Relaxed structures from a DFT study of these cases:
- tetrakis(dimethylamido)hafnium adsorbed on a full inhibitor layer of acetone (bound by acetone → C3H5O* + ½ H2; 4.7 per nm²) on bare W(110)
- the reaction Hf(NMe2)4 → C8H23HfN4* + H* (by C-H scission; Hf(NMe2)4 = tetrakis(dimethylamido)hafnium) at a full inhibitor layer of acetone (bound by acetone → C3H5O* + ½ H2; 4.7 per nm²) on bare W(110)
- the reaction [C3H5O]* + Hf(NMe2)4 → NMe2* + [C3H5O]Hf(NMe2)3 (Hf(NMe2)4 = tetrakis(dimethylamido)hafnium) at a full inhibitor layer of acetone (bound by acetone → C3H5O* + ½ H2; 4.7 per nm²) on bare W(110)
- the reaction Hf(NMe2)4 → Hf(NMe2)3* + NMe2* (Hf(NMe2)4 = tetrakis(dimethylamido)hafnium) at a full inhibitor layer of acetone (bound by acetone → C3H5O* + ½ H2; 4.7 per nm²) on bare W(110)
- tetrakis(dimethylamido)hafnium adsorbed on a full inhibitor layer of acetone (bound by acetone → C3H5O* + ½ H2; 4.7 per nm²), less one molecule per cell, on bare W(110)
- the reaction Hf(NMe2)4 → C8H23HfN4* + H* (by C-H scission; Hf(NMe2)4 = tetrakis(dimethylamido)hafnium) at a full inhibitor layer of acetone (bound by acetone → C3H5O* + ½ H2; 4.7 per nm²), less one molecule per cell, on bare W(110)
- the reaction Hf(NMe2)4 → Hf(NMe2)3* + NMe2* (Hf(NMe2)4 = tetrakis(dimethylamido)hafnium) at a full inhibitor layer of acetone (bound by acetone → C3H5O* + ½ H2; 4.7 per nm²), less one molecule per cell, on bare W(110)
- the reaction [C3H5O]* + Hf(NMe2)4 → NMe2* + [C3H5O]Hf(NMe2)3* (Hf(NMe2)4 = tetrakis(dimethylamido)hafnium) at a full inhibitor layer of acetone (bound by acetone → C3H5O* + ½ H2; 4.7 per nm²), less one molecule per cell, on bare W(110)

They can include metastable forms and reference structures, such as a clean host or a free molecule. Learned potentials proposed many of the starting structures, and made any amorphous part.

A slab (C26H54HfN4O6W84), relaxed in r2SCAN+rVV10 with the first 42 atoms held:
175
Lattice="12.9382 0 0 -5.9863 11.47 0 0 0 30" pbc="T T F"
W 3.862 0.273 6
W 11.586 0.819 6
W 6.373 1.365 6
W 1.159 1.912 6
W 8.883 2.458 6
W 3.669 3.004 6
W -1.545 3.55 6
W 6.179 4.096 6
W 0.965 4.643 6
W 8.69 5.189 6
W 3.476 5.735 6
W -1.738 6.281 6
W 5.986 6.827 6
W 0.772 7.374 6
W 8.497 7.92 6
W 3.283 8.466 6
W -1.931 9.012 6
W 5.793 9.558 6
W 0.579 10.104 6
W -4.635 10.651 6
W 3.09 11.197 6
W 0 0 8.235
W 7.724 0.546 8.235
W 2.51 1.092 8.235
W 10.235 1.639 8.235
W 5.021 2.185 8.235
W -0.193 2.731 8.235
W 7.531 3.277 8.235
W 2.317 3.823 8.235
W 10.042 4.37 8.235
W 4.828 4.916 8.235
W -0.386 5.462 8.235
W 7.338 6.008 8.235
W 2.124 6.554 8.235
W -3.09 7.101 8.235
W 4.635 7.647 8.235
W -0.579 8.193 8.235
W 7.145 8.739 8.235
W 1.931 9.285 8.235
W -3.283 9.832 8.235
W 4.441 10.378 8.235
W -0.772 10.924 8.235
W 6.37 1.352 10.445
W 3.864 0.282 10.492
W 11.568 0.828 10.467
W 1.166 1.924 10.461
W 8.893 2.481 10.502
W 3.652 3 10.472
W -1.543 3.534 10.488
W 6.2 4.096 10.472
W 0.963 4.65 10.48
W 8.689 5.202 10.455
W 3.471 5.727 10.469
W -1.729 6.292 10.496
W 5.979 6.846 10.451
W 0.761 7.375 10.462
W 8.495 7.924 10.474
W 3.278 8.453 10.475
W -1.908 9.02 10.477
W 5.803 9.541 10.452
W 0.564 10.083 10.494
W -4.623 10.665 10.46
W 3.101 11.205 10.475
W 7.778 0.529 12.566
W -0.162 2.749 12.61
W 7.448 3.267 12.647
W 4.835 4.912 12.576
W -0.412 5.478 12.638
W -3.11 7.223 12.601
W 1.938 9.25 12.641
W -3.255 9.869 12.603
W -5.937 11.43 12.6
W 2.526 1.09 12.704
W 5.076 2.069 12.667
W 2.349 3.766 12.695
W 10.03 4.353 12.741
W 7.275 6.062 12.702
W 2.151 6.539 12.677
W 4.644 7.611 12.67
W 7.102 8.799 12.665
W 4.436 10.34 12.654
W 10.25 1.636 12.791
W -0.66 10.904 12.765
W -0.601 8.19 12.875
O 8.291 4.563 14.119
O 3.678 4.422 14.285
O 8.936 0.866 14.355
O 11.578 2.347 14.37
O -3.441 11.235 14.355
C -1.541 4.761 14.549
C 8.485 6.879 14.503
C 3.178 9.935 14.503
C 1.186 0.056 14.611
C 6.305 2.369 14.596
H -0.415 4.715 14.619
H -3.343 6.721 14.624
C 3.402 6.809 14.576
H 2.032 9.886 14.59
C 7.259 10.341 14.564
C 10.796 3.447 14.734
C 7.669 5.698 14.748
H 4.533 6.897 14.677
C 5.194 1.373 14.766
C 2.884 5.468 14.757
H 7.825 9.42 14.789
C 3.729 11.249 14.75
H 7.268 1.983 14.936
N -0.796 8.075 14.872
O -0.385 11.46 14.983
H 6.056 3.289 15.114
H 0.769 6.733 15.092
H 8.184 7.713 15.129
H -1.922 5.511 15.239
H 3.61 9.192 15.166
H -2.44 9.351 15.2
H 6.391 10.414 15.205
H 2.934 7.514 15.26
H 1.526 1.988 15.486
H 3.769 2.738 15.605
C 1.007 1.057 15.72
C 0.108 7.318 15.715
C -1.809 8.641 15.725
H -0.041 1.305 15.833
C 4.216 1.777 15.848
H 9.22 2.491 15.886
H 1.512 4.263 15.936
H 6.008 4.926 15.912
H 11.192 0.788 15.961
H 3.43 1.038 15.958
C 9.994 3.248 15.99
C 6.907 5.532 16.021
C 10.418 0.036 16.055
C 2.26 5.049 16.066
H -2.439 7.859 16.182
H 9.527 4.187 16.279
H 6.582 6.529 16.329
H -0.449 6.635 16.376
H 0.686 7.991 16.352
H 4.857 10.587 16.46
H 1.812 5.879 16.604
H -1.333 9.126 16.594
H 1.384 0.67 16.67
H 3.062 4.647 16.698
H 9.686 0.415 16.779
H 4.688 1.944 16.839
H 10.671 2.944 16.798
H 7.522 5.117 16.828
H -3.376 10.298 16.897
H 6.587 2.888 16.957
H 2.51 10.282 17.01
Hf -0.296 11.265 17.105
H 2.424 8.547 17.332
C 2.138 9.541 17.714
C 6.973 2.583 17.923
N 0.708 9.667 17.878
H 8.029 2.881 17.962
C -3.211 10.379 17.971
N 6.832 1.153 18.132
N -1.94 11.002 18.276
H -3.279 9.367 18.405
H -4.044 10.96 18.392
H 0.522 7.679 18.566
H 6.446 3.156 18.703
H 2.673 9.682 18.666
C 0.223 8.702 18.841
H -0.864 8.732 18.912
H 8.595 1.012 19.297
C 7.515 0.814 19.372
H 1.388 11.237 19.634
C -1.879 11.316 19.694
H 0.638 8.894 19.844
H 5.066 0.292 19.96
H 3.317 0.557 19.974
H 7.138 1.427 20.205
H -2.02 10.415 20.31

A slab (C26H54HfN4O6W84), relaxed in r2SCAN+rVV10 with the first 42 atoms held:
175
Lattice="12.9382 0 0 -5.9863 11.47 0 0 0 30" pbc="T T F"
W 3.862 0.273 6
W 11.586 0.819 6
W 6.373 1.365 6
W 1.159 1.912 6
W 8.883 2.458 6
W 3.669 3.004 6
W -1.545 3.55 6
W 6.179 4.096 6
W 0.965 4.643 6
W 8.69 5.189 6
W 3.476 5.735 6
W -1.738 6.281 6
W 5.986 6.827 6
W 0.772 7.374 6
W 8.497 7.92 6
W 3.283 8.466 6
W -1.931 9.012 6
W 5.793 9.558 6
W 0.579 10.104 6
W -4.635 10.651 6
W 3.09 11.197 6
W 0 0 8.235
W 7.724 0.546 8.235
W 2.51 1.092 8.235
W 10.235 1.639 8.235
W 5.021 2.185 8.235
W -0.193 2.731 8.235
W 7.531 3.277 8.235
W 2.317 3.823 8.235
W 10.042 4.37 8.235
W 4.828 4.916 8.235
W -0.386 5.462 8.235
W 7.338 6.008 8.235
W 2.124 6.554 8.235
W -3.09 7.101 8.235
W 4.635 7.647 8.235
W -0.579 8.193 8.235
W 7.145 8.739 8.235
W 1.931 9.285 8.235
W -3.283 9.832 8.235
W 4.441 10.378 8.235
W -0.772 10.924 8.235
W 6.37 1.352 10.445
W 3.864 0.282 10.491
W 11.568 0.828 10.467
W 1.166 1.924 10.46
W 8.893 2.481 10.503
W 3.652 3 10.472
W -1.544 3.534 10.489
W 6.2 4.095 10.472
W 0.962 4.65 10.479
W 8.688 5.202 10.454
W 3.471 5.727 10.469
W -1.729 6.292 10.496
W 5.979 6.846 10.451
W 0.761 7.374 10.461
W 8.495 7.924 10.474
W 3.278 8.453 10.475
W -1.907 9.021 10.477
W 5.804 9.54 10.452
W 0.565 10.083 10.494
W -4.623 10.664 10.46
W 3.101 11.204 10.474
W 7.78 0.528 12.566
W -0.162 2.749 12.61
W 7.449 3.266 12.647
W 4.835 4.911 12.575
W -0.413 5.479 12.638
W -3.112 7.223 12.601
W 1.939 9.248 12.641
W -3.254 9.87 12.602
W -5.935 11.429 12.6
W 2.526 1.091 12.703
W 5.077 2.066 12.668
W 2.348 3.766 12.695
W 10.029 4.356 12.74
W 7.274 6.061 12.699
W 2.151 6.537 12.677
W 4.644 7.609 12.671
W 7.103 8.799 12.667
W 4.438 10.339 12.653
W 10.25 1.636 12.791
W -0.657 10.904 12.765
W -0.601 8.19 12.876
O 8.29 4.563 14.12
O 3.681 4.412 14.284
O 8.937 0.859 14.356
O 11.577 2.35 14.368
O -3.436 11.237 14.353
C -1.544 4.763 14.548
C 8.473 6.882 14.5
C 3.184 9.929 14.503
C 1.19 0.06 14.608
C 6.306 2.369 14.596
H -0.418 4.719 14.619
H -3.352 6.736 14.626
C 3.398 6.798 14.577
H 2.039 9.875 14.593
C 7.266 10.341 14.563
C 10.795 3.449 14.732
C 7.664 5.697 14.746
H 4.528 6.886 14.682
C 5.202 1.365 14.767
C 2.88 5.456 14.752
H 7.84 9.427 14.793
C 3.733 11.244 14.751
H 7.272 1.99 14.934
N -0.801 8.076 14.872
O -0.367 11.454 14.981
H 6.05 3.286 15.116
H 0.756 6.723 15.092
H 8.163 7.714 15.123
H -1.927 5.512 15.237
H 3.621 9.185 15.162
H -2.431 9.369 15.204
H 6.4 10.412 15.206
H 2.928 7.502 15.262
H 1.548 1.983 15.491
H 3.777 2.722 15.624
C 1.008 1.062 15.715
C 0.099 7.312 15.715
C -1.807 8.652 15.728
H -0.038 1.328 15.807
C 4.227 1.759 15.855
H 9.221 2.489 15.882
H 1.505 4.245 15.922
H 6.001 4.924 15.907
H 11.194 0.789 15.959
H 3.444 1.016 15.963
C 9.992 3.248 15.987
C 6.901 5.528 16.017
C 10.423 0.034 16.053
C 2.25 5.033 16.058
H -2.445 7.876 16.185
H 9.523 4.185 16.277
H 6.577 6.525 16.329
H 0.682 7.983 16.35
H -0.462 6.634 16.377
H 4.869 10.587 16.457
H 1.795 5.861 16.594
H -1.326 9.132 16.597
H 1.36 0.668 16.672
H 3.049 4.632 16.694
H 9.691 0.408 16.779
H 4.706 1.915 16.845
H 10.67 2.944 16.795
H 7.516 5.11 16.823
H -3.33 10.356 16.918
H 6.582 2.877 16.966
H 2.575 10.224 17.01
Hf -0.233 11.247 17.1
H 2.449 8.488 17.314
C 2.186 9.485 17.705
C 6.999 2.571 17.92
H 8.046 2.902 17.94
N 0.759 9.64 17.873
C -3.161 10.436 17.992
N 6.907 1.135 18.112
N -1.862 10.999 18.291
H -3.274 9.431 18.431
H -3.964 11.057 18.411
H 0.55 7.653 18.558
H 6.472 3.116 18.719
H 2.725 9.603 18.658
C 0.263 8.678 18.835
H -0.824 8.719 18.905
H 8.699 1.032 19.234
C 7.627 0.802 19.332
H 1.536 11.22 19.586
C -1.768 11.288 19.712
H 0.68 8.864 19.837
H 5.206 0.191 19.978
H 3.479 0.574 20.012
H 7.252 1.396 20.18
H -1.962 10.387 20.314

A slab (C26H54HfN4O6W84), relaxed in r2SCAN+rVV10 with the first 42 atoms held:
175
Lattice="12.9382 0 0 -5.9863 11.47 0 0 0 30" pbc="T T F"
W 3.862 0.273 6
W 11.586 0.819 6
W 6.373 1.365 6
W 1.159 1.912 6
W 8.883 2.458 6
W 3.669 3.004 6
W -1.545 3.55 6
W 6.179 4.096 6
W 0.965 4.643 6
W 8.69 5.189 6
W 3.476 5.735 6
W -1.738 6.281 6
W 5.986 6.827 6
W 0.772 7.374 6
W 8.497 7.92 6
W 3.283 8.466 6
W -1.931 9.012 6
W 5.793 9.558 6
W 0.579 10.104 6
W -4.635 10.651 6
W 3.09 11.197 6
W 0 0 8.235
W 7.724 0.546 8.235
W 2.51 1.092 8.235
W 10.235 1.639 8.235
W 5.021 2.185 8.235
W -0.193 2.731 8.235
W 7.531 3.277 8.235
W 2.317 3.823 8.235
W 10.042 4.37 8.235
W 4.828 4.916 8.235
W -0.386 5.462 8.235
W 7.338 6.008 8.235
W 2.124 6.554 8.235
W -3.09 7.101 8.235
W 4.635 7.647 8.235
W -0.579 8.193 8.235
W 7.145 8.739 8.235
W 1.931 9.285 8.235
W -3.283 9.832 8.235
W 4.441 10.378 8.235
W -0.772 10.924 8.235
W 8.676 5.211 10.45
W 0.772 7.363 10.431
W 3.847 0.266 10.486
W 11.568 0.829 10.457
W 6.363 1.371 10.455
W 1.167 1.918 10.461
W 8.871 2.458 10.49
W 3.636 3.002 10.461
W -1.55 3.534 10.48
W 6.181 4.108 10.493
W 0.953 4.643 10.465
W 3.469 5.718 10.479
W -1.755 6.274 10.477
W 5.992 6.838 10.501
W 8.506 7.916 10.54
W 3.285 8.456 10.455
W -1.925 9.002 10.461
W 5.814 9.543 10.464
W 0.588 10.122 10.457
W -4.629 10.651 10.487
W 3.118 11.212 10.482
W 5.015 2.133 12.602
W -0.199 2.75 12.619
W 7.472 3.315 12.647
W 9.976 4.372 12.62
W 4.76 4.923 12.639
W -0.429 5.474 12.614
W -0.507 8.196 12.554
W 1.985 9.251 12.603
W 4.436 10.378 12.639
W -5.959 11.446 12.581
W 7.772 0.553 12.654
W 2.544 1.043 12.697
W 2.306 3.777 12.722
W 2.133 6.542 12.696
W 4.669 7.597 12.652
W 7.138 8.752 12.727
W -3.115 9.761 12.745
W -0.635 10.901 12.653
W 10.242 1.675 12.803
W 7.281 6.008 12.844
W -3.063 7.119 12.776
O 6.391 0.089 14.338
O -3.397 11.246 14.342
O 9.043 0.834 14.361
O 11.532 2.491 14.397
O 3.428 4.321 14.398
C 6.191 2.516 14.496
C -1.802 4.906 14.487
C 6.329 7.407 14.485
N -2.571 8.399 14.508
H -0.318 8.628 14.459
C 3.166 9.874 14.517
C 7.277 10.417 14.504
C 1.247 0.08 14.612
H -0.679 4.988 14.603
H 5.209 7.399 14.632
H 7.857 9.485 14.616
H 2.038 9.829 14.634
C 5.603 1.195 14.684
H 7.293 2.611 14.696
C 10.649 3.54 14.694
C 2.368 5.203 14.707
C 2.671 6.625 14.844
C 3.778 11.167 14.763
C 6.824 6.038 15.035
H 5.657 3.256 15.078
H -2.275 5.638 15.145
C -1.223 8.404 15.099
H 3.595 9.094 15.145
H 6.643 8.174 15.197
H 6.446 10.444 15.199
H 3.63 6.865 15.29
H 0.974 3.684 15.441
H 1.876 7.156 15.371
H 4.839 5.168 15.491
H 8.519 8.222 15.511
H -1.023 7.469 15.635
H 1.884 1.787 15.722
C -3.405 8.525 15.712
C 1.135 0.999 15.794
H 0.152 1.462 15.845
H 9.232 2.367 15.823
C 1.474 4.598 15.765
O 7.979 6.161 15.838
H -1.126 9.24 15.807
H 4.193 0.061 15.858
C 4.816 0.95 15.937
C 9.801 3.289 15.902
H 11.158 0.749 16.041
H 9.104 4.122 16.003
C 5.78 5.431 15.956
H 0.718 5.318 16.082
H -3.359 9.552 16.1
C 4.454 11.402 16.084
H 4.171 1.803 16.154
H 6.172 4.523 16.423
H 4.947 10.498 16.442
H -3.033 7.845 16.485
H 2.098 4.36 16.637
H 1.316 0.434 16.719
H 9.671 0.195 16.821
H 5.517 0.82 16.773
H 10.43 3.224 16.799
H 5.565 6.149 16.765
H 7.153 2.845 17.135
H 7.411 8.811 17.405
H 5.674 8.702 17.736
Hf 8.151 5.97 17.817
H -0.962 6.042 17.873
C 7.409 2.839 18.196
H -2.049 4.684 18.203
C 6.675 8.584 18.184
H 8.188 2.075 18.34
H -1.786 8.36 18.405
C -1.786 5.696 18.519
N -2.932 6.577 18.451
N 7.857 4.138 18.638
N 6.865 7.253 18.72
H 6.52 2.508 18.754
H -3.47 8.555 18.922
C -2.607 7.887 18.971
H 6.777 9.356 18.962
H 4.867 7.027 19.375
H -1.385 5.632 19.543
C 5.898 6.957 19.755
C 8.25 4.109 20.039
H -2.285 7.835 20.022
H 6.042 5.946 20.14
H 9.068 3.395 20.216
H 8.6 5.094 20.37
H 5.982 7.659 20.598
H 7.41 3.821 20.689

A slab (C26H54HfN4O6W84), relaxed in r2SCAN+rVV10 with the first 42 atoms held:
175
Lattice="12.9382 0 0 -5.9863 11.47 0 0 0 30" pbc="T T F"
W 3.862 0.273 6
W 11.586 0.819 6
W 6.373 1.365 6
W 1.159 1.912 6
W 8.883 2.458 6
W 3.669 3.004 6
W -1.545 3.55 6
W 6.179 4.096 6
W 0.965 4.643 6
W 8.69 5.189 6
W 3.476 5.735 6
W -1.738 6.281 6
W 5.986 6.827 6
W 0.772 7.374 6
W 8.497 7.92 6
W 3.283 8.466 6
W -1.931 9.012 6
W 5.793 9.558 6
W 0.579 10.104 6
W -4.635 10.651 6
W 3.09 11.197 6
W 0 0 8.235
W 7.724 0.546 8.235
W 2.51 1.092 8.235
W 10.235 1.639 8.235
W 5.021 2.185 8.235
W -0.193 2.731 8.235
W 7.531 3.277 8.235
W 2.317 3.823 8.235
W 10.042 4.37 8.235
W 4.828 4.916 8.235
W -0.386 5.462 8.235
W 7.338 6.008 8.235
W 2.124 6.554 8.235
W -3.09 7.101 8.235
W 4.635 7.647 8.235
W -0.579 8.193 8.235
W 7.145 8.739 8.235
W 1.931 9.285 8.235
W -3.283 9.832 8.235
W 4.441 10.378 8.235
W -0.772 10.924 8.235
W 8.677 5.21 10.447
W 0.772 7.365 10.432
W 3.847 0.264 10.486
W 11.568 0.83 10.454
W 6.364 1.369 10.454
W 1.167 1.921 10.461
W 8.872 2.458 10.489
W 3.637 3.002 10.459
W -1.55 3.535 10.481
W 6.183 4.107 10.49
W 0.953 4.643 10.466
W 3.469 5.718 10.477
W -1.754 6.278 10.481
W 5.99 6.839 10.497
W 8.506 7.916 10.54
W 3.286 8.455 10.454
W -1.925 9.004 10.467
W 5.812 9.543 10.465
W 0.586 10.119 10.46
W -4.629 10.651 10.487
W 3.118 11.211 10.482
W 5.017 2.127 12.598
W -0.201 2.75 12.627
W 7.47 3.31 12.649
W 9.974 4.374 12.617
W 4.768 4.921 12.631
W -0.428 5.471 12.61
W -0.495 8.209 12.569
W 1.987 9.25 12.603
W 4.436 10.374 12.638
W -5.962 11.457 12.574
W 7.774 0.554 12.653
W 2.546 1.047 12.691
W 2.31 3.78 12.725
W 2.144 6.538 12.691
W 4.669 7.592 12.66
W 7.137 8.756 12.716
W -3.111 9.758 12.749
W -0.631 10.896 12.667
W 10.246 1.67 12.8
W 7.292 6.004 12.833
W -3.088 7.123 12.782
O 6.405 0.083 14.345
O -3.404 11.255 14.335
O 9.049 0.827 14.356
O 11.508 2.494 14.403
O 3.476 4.319 14.385
C 6.18 2.509 14.493
C -1.81 4.907 14.488
C 6.351 7.396 14.462
H -0.475 7.726 14.455
C 3.165 9.867 14.517
C 7.269 10.423 14.488
C 1.239 0.082 14.607
H -0.687 4.976 14.609
H 5.24 7.381 14.646
N -2.604 8.371 14.555
H 7.859 9.491 14.574
H 2.036 9.818 14.634
C 5.603 1.182 14.679
H 7.276 2.61 14.71
C 10.623 3.546 14.691
C 2.414 5.199 14.691
C 2.727 6.622 14.829
C 3.779 11.159 14.763
C 6.901 6.055 15.027
H 5.633 3.241 15.074
H -2.284 5.653 15.129
H 6.69 8.184 15.134
C -1.224 8.332 15.061
H 3.595 9.087 15.144
H 6.444 10.435 15.19
H 3.686 6.842 15.288
H -0.821 9.312 15.332
H 1.041 3.674 15.441
H 1.94 7.159 15.363
H 4.949 5.144 15.502
H 1.877 1.779 15.729
H 8.518 8.416 15.654
C 1.122 0.997 15.792
H 0.141 1.467 15.836
H 9.166 2.384 15.792
C 1.525 4.6 15.755
O 8.047 6.257 15.823
C -3.378 8.662 15.774
H 4.229 0.025 15.877
C 4.817 0.939 15.933
C 9.762 3.287 15.892
H 11.163 0.735 16.041
H 9.079 4.13 16.017
H 0.756 5.313 16.049
C 5.9 5.401 15.954
H -1.186 7.696 15.958
H 4.139 1.772 16.124
H -3.26 9.711 16.068
C 4.454 11.393 16.085
H 6.332 4.494 16.383
H 4.939 10.486 16.448
H 2.144 4.387 16.638
H -3.005 8.042 16.598
H 1.29 0.428 16.716
H 9.671 0.195 16.819
H 5.518 0.861 16.775
H 10.386 3.17 16.786
H 5.696 6.096 16.787
H 6.717 8.704 17.054
H -1.561 4.844 17.326
H -0.578 6.291 17.566
Hf 8.445 6.093 17.761
C -1.354 5.655 18.024
C 6.618 8.657 18.14
N -2.543 6.418 18.333
H 5.543 8.584 18.374
H 6.093 3.193 18.525
H 6.974 9.615 18.548
H 8.528 2.384 18.65
N 7.837 4.39 18.71
N 7.359 7.539 18.675
H -1.469 8.214 18.656
H 5.802 4.917 18.804
H -0.904 5.218 18.93
H 9.772 3.606 18.975
C 6.464 4.085 19.054
C 8.729 3.34 19.16
C -2.188 7.553 19.168
H -3.066 8.151 19.416
H 6.361 3.89 20.132
H -1.716 7.23 20.107
C 7.248 7.47 20.121
H 8.621 3.163 20.241
H 6.202 7.361 20.442
H 7.805 6.613 20.513
H 7.647 8.376 20.6
